formula	functional	remark	result
amorphous 64Al2O3·25P2O5·11B2O3	r²SCAN+rVV10	a learned potential made the glass	mass density ρ_m 2.797 g/cm^3; tensile modulus 101.102 GPa; mean coordination of the cations 4.204; average bond length 1.696 Å; energy of formation from the elements -2.916 eV per atom
amorphous Ge14Te50Se36	r²SCAN+rVV10	a learned potential made the glass; the alloy has partly unmixed; this method failed its lab check; its conductivities tend to be low	Allen–Feldman thermal conductivity κ_AF at T = 100 K 0.122 W/(m K); Allen–Feldman thermal conductivity κ_AF at T = 150 K 0.126 W/(m K); Allen–Feldman thermal conductivity κ_AF at T = 200 K 0.127 W/(m K); Allen–Feldman thermal conductivity κ_AF at T = 250 K 0.128 W/(m K); Allen–Feldman thermal conductivity κ_AF at T = 400 K 0.129 W/(m K); Allen–Feldman thermal conductivity κ_AF at T = 500 K 0.129 W/(m K)